Computed values

Formula & Symmetry & Method & Remark & Formation energy [eV/atom] & lab value \\
\hline
LaPtAlSi2 & I4mm & HSE06 & - & -0.93 & - \\
Ti$_{2}$Cu$_{2}$Si$_{2}$AsP & P4mm & HSE06 & - & -0.59 & - \\
Co3RhSi8 & P422 & r2SCAN & - & -0.24 & - \\
K$_{2}$SeO$_{4}$ & I4/mmm & MS2 & doubtful: it includes the strain energy of another functional's geometry & -1.12 & K2SeO4 (Pnma): formation enthalpy = -1110 kJ/mol, or -1.6435 eV/atom (298 K) \\
CaMn$_{2}$Bi$_{2}$ & P$\bar{3}$m1 & SevenNet-0 (machine-learned potential) & not the ground state & -0.01 & - \\
Zr$_{3}$FeO & Pm$\bar{3}$m & SCAN+rVV10 & not the ground state & -1.12 & - \\
Ga3AsSb2 & Pmm2 & AM05 & doubtful: it includes the strain energy of another functional's geometry & -0.18 & - \\
Mg$_{2}$Cd$_{3}$S$_{3}$Se$_{2}$ & R3m & HSE06 & - & -1.07 & - \\
Cs3KRb2Au3Cl3 & Cm & r2SCAN & - & -1.25 & - \\
Cu$_{2}$ZnSnO$_{4}$ & C2/m & LDA & doubtful: it includes the strain energy of another functional's geometry & -1.38 & - \\
TaNbV2C2 & P3m1 & LDA & doubtful: it includes the strain energy of another functional's geometry & -0.51 & - \\
Ti$_{6}$PdSn & Pm$\bar{3}$ & r2SCAN & - & -0.33 & - \\
CsBrF$_{6}$ & R$\bar{3}$m & rMS-RPBEl & - & -1.37 & - \\
Li$_{2}$GeSeTe & P2$_{1}$/m & LDA & doubtful: it includes the strain energy of another functional's geometry & -0.69 & - \\
Ru$_{6}$GeSi$_{2}$ & P$\bar{6}$ & PBEsol & - & -0.22 & - \\
W$_{3}$Ta$_{2}$C$_{5}$ & P$\bar{6}$m2 & vdW-DF2 & - & -0.20 & - \\